DFT results

At the MS-B86bl level, orthorhombic MnNi5 (space group No. 65) (remark: doubtful: it includes the strain energy of another functional's geometry) shows a formation energy from the elements of -0.12 eV/atom. According to DFT (LDA), orthorhombic Ba2AuO3 (space group No. 71) has a formation energy from the elements of -2.27 eV/atom. At the DFT-r2SCAN level, Cu3Au-type PtNi3 (+1% biaxial strain in the (110) plane) shows a wavenumber of the lowest-lying optical phonon at the Brillouin zone centre (negative if imaginary) of 148.7 1/cm. At the DFT-HSE06 level, orthorhombic Ba2CuS3 (space group No. 71) shows a formation energy from the elements of -1.58 eV/atom. According to HSE06+D3(BJ), trigonal ZrSn2Se6 (space group No. 164) (remark: without LO-TO splitting) has a highest Γ-point phonon frequency of 274 1/cm. According to DFT-PBEsol, Sr2Zn3Ge (space group R-3m) (remark: without LO-TO splitting) has a highest Γ-point phonon frequency of 159 1/cm. According to DFT-PBEsol, tetragonal NbNi2Ga (space group No. 123) has an elastic tensor component C13 of 171.3 GPa, an elastic tensor component C33 of 254.8 GPa, an elastic tensor component C44 of 124.0 GPa, a free-carrier plasma energy averaged over all directions of 6.141 eV, a basal-plane Drude plasma energy ħω_p of 6.522 eV and a Drude plasma frequency for light polarized along c of 5.298 eV. According to DFT-PBEsol, trigonal GaAl2N3 (space group No. 156) (-2% biaxial strain in the (0001) plane) (remark: without LO-TO splitting) has a highest Γ-point phonon frequency of 795 1/cm.